monoclinic ordered Sn0.5Ge0.5Te (Cm), Sn_Ge^{×} (site 3 of 4), 48 atoms per supercell, pure elements as reference by r²SCAN+SOC (remark: doubtful: it includes the strain energy of another functional's geometry) -> formation energy -0.42 eV
orthorhombic ZrCuGa (Imm2), Cu_Ga^{×}, 24 atoms per supercell, pure elements as reference by SOGGA (remark: doubtful: it includes the strain energy of another functional's geometry) -> formation energy 1.47 eV
orthorhombic ordered In0.5Ga0.5N (Amm2), Vac_N^{×} (site 4 of 5), 32 atoms per supercell, pure elements as reference by DFT (PBEsol) -> formation energy 2.71 eV
hexagonal Au6AgSn (P-6m2), Ag_i^{×}, 24 atoms per supercell, pure elements as reference by hybrid DFT (HSE06) (remark: doubtful: it includes the strain energy of another functional's geometry) -> formation energy 2.22 eV
Ra2CaPtO6 (Fm-3m), neutral Ca vacancy, 40-atom cell, from the pure elements by hybrid DFT (HSE06) (remark: doubtful: it includes the strain energy of another functional's geometry) -> formation energy 8.53 eV
Hf3Nb4C2N5 (Cm), neutral N vacancy (site 3 of 5), 42-atom cell, from the pure elements by DFT (r2SCAN) (remark: doubtful) -> formation energy 3.18 eV
Zr3FeAl3Si2 (P31m), neutral Si vacancy, 27-atom cell, from the pure elements by PET-OMat-S (machine-learned potential) -> formation energy 2.43 eV
SnSi8C (P1), neutral Sn interstitial, 30-atom cell, from the pure elements by PET-MAD-S 1.6 (machine-learned potential) -> formation energy 2.56 eV